DFT (PBEsol) predicts that Y at a substitutional site in iridium (Ir) (remark: this method missed its lab check) has an isotropic elastic dipole (positive for lattice expansion) of 18.1 eV. r2SCAN on r2SCAN+rVV10 geometries predicts that the reaction Al-O + CH3OH → Al-OCH3 + H-O of one molecule with one Al-O bond in Al₂O₃ (amorphous) (at one 2.08 Å bond picked for a low transition state, with the attacked Al bonded to 5 O, and the leaving O to 3 Al at angles of 88° and 125° to the bond) (remark: not checked against measurements; a learned potential made the glass; other bonds change too; the search is unsure in glasses with a metal) has a pre-reaction complex (PRC) formation energy from the free gas molecule and the empty glass host of 1.54 eV. r2SCAN-D4/SMD//B3LYP-D4 gives the aqueous cleavage of the Si-Si bond of SiH2(OH)-SiH2CH3 (a cluster model of carbon-doped silicon) by F⁻ (3 further explicit waters, etchant at 1 mol/L, associative path) (remark: this method missed its lab check) a Δ‡G at 25 °C (greatest increase from the reactants or any preceding local minimum) of 80.4 kJ mol⁻¹ and a lg(k/s⁻¹) per bond from Eyring theory at 25 °C and c(etchant) = 1 mol/L of -1.3. transition-state theory on ωB97M-V//r2SCAN+rVV10 with a CCSD(T) cluster correction gives the reaction PH3(g) + H* → PH2* + H2(g) (exchange with a surface group; the two bonds swap partners) at a surface Si atom on H-covered Si(001)-2×1, strained by −3.0% in its plane (2.22 nm² cell) (remark: not checked against measurements) a log10 of the reaction rate per free site in s⁻¹ from the gas at 1 Torr and 400 °C of -14.3, a log10 of the reaction rate per free site in s⁻¹ from the gas at 1 Torr and 600 °C of -10.3, a log10 of the reaction rate per free site in s⁻¹ from the gas at 1 Torr and 800 °C of -7.8, a log10 of the reaction rate per free site in s⁻¹ from the gas at 1 Torr and 1000 °C of -6.0 and a log10 k_ads→TS (k in s⁻¹) at 400 °C of -6.4. hybrid DFT (HSE06) gives Sn substituting for Ga together with added F near the amorphous SiO₂/amorphous InGaZnO₄ interface (structural model 2) (6.3 Å into the amorphous InGaZnO4 from interface 1) (remark: one site in one model; includes a wider rearrangement of the stack; not checked against measurements) a passivation reaction energy at the midgap Fermi level of amorphous InGaZnO₄, chemical potential set by F₂ molecules (negative if exothermic) of -1.98 eV and an energy of reaction for passivation from HF with 1/2 H₂ given off, Fermi energy at midgap of amorphous InGaZnO₄ (negative = exothermic) of 0.92 eV. r2SCAN+rVV10 gives perovskite BaTiO3 with 2 Y for Ti and 1 O vacancy in 8 formula units (lowest arrangement found, stress-free, space group P1) (remark: not checked against measurements) a fractional contribution of oxygen to the valence band edge of 0.99, a Ti contribution to the conduction band minimum of 0.74 and an O contribution to the conduction band minimum of 0.19. CCSD(T)//ωB97X-D3(BJ) predicts that the gas-phase ion-pair formation e⁻ + MoO2Cl → MoO2⁺ + Cl⁻ + e⁻ (remark: not checked against measurements; some of this molecule's thresholds have a large triples correction) has a 0 K thermochemical threshold energy of 9.54 eV. r2SCAN on HSE06 geometries predicts that a complex of interstitial O and interstitial N in 4H-silicon carbide (4H polytype, charge +2, spin 1/2, about Cs symmetry, nucleus: C with 1 N at 1.43 Å, 1 O at 1.43 Å and 2 Si at 1.90 Å, 1.43 Å from the atom with the most spin) has a ∫(ρ↑ − ρ↓) dV over the atom's Voronoi cell of 0.092 electrons. RPBE on rescaled r2SCAN cells gives amorphous Ru46W28N26 (without spin) (remark: not checked against measurements; a learned potential made the glass) a mass density of 12.65 g/cm3. r2SCAN+rVV10 predicts that polar orthorhombic (Pca21) Hf₀.₅Zr₀.₅O₂ with Gd on 6.25% of the cation sites and compensating vacancies on 1.56% of the O sites ((001) film at +1% biaxial strain, one quasi-random Hf15Zr15Gd2O63 cell) has a mass density of 8.095 g/cm3 and an ω_eff of the polar phonons of 291 1/cm. PBEsol on r2SCAN+rVV10 geometries predicts that perovskite SrTiO₃ with 1 substitutional Ga_Ti and 1 interstitial H in 4 formula units (lowest arrangement found, stress-free, space group Pm, pseudocubic axes a ≤ b ≤ c) (remark: not checked against measurements) has an avg. H Born effective charge (BEC, aa component) of 0.62 e, a mean hydrogen dynamical effective charge along the b axis of 0.34 e and an average Born effective charge of H along the c axis of 0.78 e. r2SCAN+rVV10 gives tetragonal (P42/nmc) HfO2 (clamped to the polar phase's (011) plane at 0% biaxial strain, in its own lowest orientation) (remark: not checked against measurements) a computed band gap of 5.2 eV. r2SCAN+rVV10 gives the reaction [C6H8]H* + RuO4 → [C6H8]ORuO2(OH)* at a full inhibitor layer of 1-hexyne (bound by BuCCH → C6H9* + ½ H2; 6.1 per nm²) on clean Cu(111) (1.48 nm² cell) (remark: not checked against measurements; an unconfirmed saddle; the adsorbed precursor is ionized, so this holds only at about one per cell) a surface reaction barrier starting from the adsorbed state of 1.32 eV. PBEsol + non-self-consistent spin-orbit coupling on rescaled r2SCAN geometries gives a free-standing [100] nanowire (d = 1.2 nm) of PtAl (P2₁3) (38 atoms per repeat, as Al19Pt19) a density of states at the Fermi level of 0.386 states/(eV atom). r2SCAN with half a core hole predicts that an O atom (neighbours Zn at 1.93 Å (which has 4 O), Zn at 2.01 Å (4 O), In at 2.17 Å (5 O), In at 2.43 Å (5 O)) in amorphous InGaZnO4 of low density (5.53 g/cm³) (defect-free, quenched sample 1, 1 eV broadening, energy scale calibrated to ZnO's measured peak) (remark: such values missed their lab check; a learned potential made the glass) has an O K-edge onset energy (σ = 0.25 Mb) of 531.33 eV, a normalized first moment of the O K-edge XAS spectrum over 528–548 eV of 538.30 eV and a photon energy hν of the single maximum in the O K-edge photoabsorption cross-section of 536.2 eV. RPBE//rev-vdW-DF2 gives surface-bound CO on silicon-terminated Mo₃Si(110) (remark: the same calculation in rev-vdW-DF2 missed its lab check) an adsorbate binding energy (negative = attractive) of -1.30 eV and a formation energy referenced to gas-phase CH₄, H₂O and H₂ of 1.42 eV. ωB97M-V/SMD//B3LYP-D4 gives the aqueous oxidation of the Ge-Si bond of Ge(OSiH3)3-SiH3 (a cluster model of SiGe under its native oxide) by H2O2 (3 further explicit waters, etchant at 1 mol/L, multistep oxidation) (remark: this method missed its lab check) a ΔG of the reactant complex vs. separated reactants (25 °C) of 26.2 kJ mol⁻¹, a ΔG for forming the first intermediate from the separated reactants at 25 °C, prior to bond cleavage of 68.1 kJ mol⁻¹, a relative free energy of TS2 at 25 °C (Ge-Si cleavage, separated reactants taken as zero) of 78.7 kJ mol⁻¹, a ΔG(INT2) vs. separated reactants (bond broken, site left vacant, 25 °C) of 4.1 kJ mol⁻¹, a Gibbs energy of the third transition state relative to the separated reactants (Ge-O forms, O-O breaks and H transfer, 25 °C) of 59.8 kJ/mol and a free energy of the product complex with respect to the isolated reactants at 25 °C of -416.3 kJ mol⁻¹. one-shot HSE06 on r2SCAN+rVV10 orbitals and geometries gives a substrate-free Hf₀.₅Zr₀.₅O₂ film 8 cation layers thick, cut parallel to the (101) plane of the tetragonal P42/nmc crystal (indexed on a 3.6 × 3.6 × 5.2 Å cell, Hf and Zr in alternate planes, with 4 H2O taken up on each face per 45 Å² cell) (remark: not checked against measurements; sensitive to the arrangement of H; the k-mesh can miss a band edge) an energy from the valence band maximum to the vacuum level (average of both surfaces) of 6.54 eV, an electron affinity referenced to the mean vacuum level of the two surfaces of 0.99 eV and a computed band gap (counting any surface states) of 5.5 eV. DFT (r2SCAN) gives Si incorporated on the C sublattice in boron carbide (B₄C) (Cm) (on the 2a site with 6 B neighbours at a mean 1.74 Å) a silicon Bader net charge at a total defect charge of 0 of 2.59 e. transition-state theory with Eckart tunneling on r2SCAN-D4//ωB97X-D3(BJ) gives the gas-phase reaction CoCp(CO) + Si(NH2)4 → CoH(NHSi(NH2)3)Cp(CO) (second reactant: a molecular model of an amino group; surface modeled: silicon nitride) (remark: not checked against measurements; needs a change of spin, so may be far slower) a log₁₀ k∞ at 100 °C (singlet PES, k∞ in cm³ molec⁻¹ s⁻¹) of -21.4, a log₁₀ k∞ at 200 °C (singlet PES, k∞ in cm³ molec⁻¹ s⁻¹) of -20.3, a log₁₀ k∞ at 300 °C (singlet PES, k∞ in cm³ molec⁻¹ s⁻¹) of -19.5 and a log₁₀ k∞ at 400 °C (singlet PES, k∞ in cm³ molec⁻¹ s⁻¹) of -18.9. BEEF-vdW on rev-vdW-DF2 geometries predicts that an ordered monolayer of the phosphonic acid C8H19O3P (R-PO(OH)2 → RPO3H* + ½ H2, R = octyl) on clean Ag(111) (4.63 molecules per nm², 1 per cell) (remark: this kind of calculation missed its lab check; such changes were mostly too negative) has a work function shift relative to the uncoated surface of -0.57 eV. optB88-vdW//rev-vdW-DF2 gives the elementary step CH₃CH* + * → CH₃C* + H* on Co(0001) (remark: the same calculation in rev-vdW-DF2 missed its lab check) an Ea from the adsorbed reactant of 0.10 eV. scalar-relativistic MP2 predicts that the isolated neutral S–Ti diatomic system (lowest electronic state found, relative to the separate atoms) (remark: not checked against measurements) has a pair interaction energy at an interatomic distance of 1 Å of 69.01 eV, a pair interaction energy at an interatomic distance of 1.1 Å of 42.95 eV, a pair interaction energy at an interatomic distance of 1.2 Å of 27.59 eV, a pair interaction energy at an interatomic distance of 1.3 Å of 16.64 eV, a pair interaction energy at an interatomic distance of 1.4 Å of 8.673 eV and a pair interaction energy at an interatomic distance of 1.5 Å of 3.338 eV. a collision-limit estimate on CCSD(T)//PBE0-D3(BJ) predicts that the gas-phase reaction LaCp2(SH) → LaCp2 + SH (remark: not checked against measurements; a large T1 diagnostic) has an upper limit of log10 k∞ (k∞ in s⁻¹) at 200 °C of -27.8, an upper limit of log10 k∞ (k∞ in s⁻¹) at 300 °C of -20.0 and an upper limit of log10 k∞ (k∞ in s⁻¹) at 400 °C of -14.6. harmonic transition-state theory on RPBE//rev-vdW-DF2 predicts that the elementary step CHCC* + * → CH* + C2* on Ni(111) has a log10 of the rate constant of the forward reaction in s⁻¹ at 200 °C of 0.4, a log10 of the rate constant of the forward reaction in s⁻¹ at 300 °C of 2.6, a log10 of the rate constant of the forward reaction in s⁻¹ at 400 °C of 4.2 and a log₁₀(k_−1/s⁻¹), reverse step, per site with θ = 1 for each reacting adsorbate, T = 300 °C of 4.7. scalar-relativistic CCSD(T) predicts that the isolated neutral Ar–Zr diatomic system (lowest electronic state found, relative to the separate atoms) (remark: not checked against measurements) has a pair interaction energy at an interatomic distance of 0.8 Å of 313.4 eV, a pair interaction energy at an interatomic distance of 0.9 Å of 204.0 eV, a pair interaction energy at an interatomic distance of 1 Å of 133.8 eV, a pair interaction energy at an interatomic distance of 1.1 Å of 90.78 eV, a pair interaction energy at an interatomic distance of 1.2 Å of 62.14 eV and a pair interaction energy at an interatomic distance of 1.3 Å of 42.66 eV. HSE06 (partly with r2SCAN force constants) + T-matrix and Boltzmann transport predicts that As incorporated on the P sublattice in zinc-blende boron phosphide (F4̄3m) (neutral, 1e20 defects/cm³) (remark: the same calculation in r2SCAN missed its lab check) has a LTC at 300 K with the defect modelled solely by its mass difference ΔM of 222 W/(m·K) and a κL (300 K, defect IFC perturbation only) of 516 W/(m·K). optB88-vdW//r2SCAN+rVV10 predicts that the reaction O-H* + Ru(C6H6)(chd) → O-Ru(chd)(C6H6·H)* (Ru(C6H6)(chd) = (benzene)(1,3-cyclohexadiene)ruthenium) on Cu native-oxide surrogate, Cu₂O(100) with 5.6 bridging OH per square nanometer (1.43 nm² cell) (remark: not checked against measurements) has a reaction energy to the adsorbed products, relative to the separated reactants of 0.14 eV. scalar-relativistic r2SCAN gives the isolated neutral H–Ne diatomic system (lowest electronic state found, spin-unrestricted) a ⟨S²⟩ at 1.2 Å of 0.75, a ⟨S²⟩ at 1.3 Å of 0.75, a ⟨S²⟩ at 1.4 Å of 0.75, a ⟨S²⟩ at 1.5 Å of 0.75, a ⟨S²⟩ at 1.6 Å of 0.75 and a ⟨S²⟩ at 1.8 Å of 0.75. r2SCAN+rVV10 predicts that a shorted capacitor of wurtzite Al0.67Sc0.33N (0001) between Pt(111) electrodes (8 cation planes thick, ordered alloy with zigzag chains of the rarer cation, fcc Pt strained to fit the film, abrupt single-domain model, with 1/3 N removed for each outermost cation at its top interface, polarized away from the top interface) (remark: not checked against measurements) has an out-of-plane electric field E_film (negative if opposed to the polarization P) of 3.4 MV/cm. HISS predicts that an O vacancy holding two H in amorphous In-Ga-Zn oxide (In:Ga:Zn = 10:1:1) (Fermi level at the conduction band minimum, against ½O2 and ½H2) (remark: a learned potential made the glass; not checked against measurements) has a standard deviation of the formation energy over sites, charge state +2 of 0.53 eV and a standard deviation of the formation energy over sites, charge state 0 of 0.38 eV. ωB97X-D3(BJ) gives gaseous Sc(OH)2⁻ (singlet, anion of: dihydroxoscandium) a scandium–oxygen distance (centre to ligand) of 1.895 Å and an O–Sc–O angle of 128 degrees.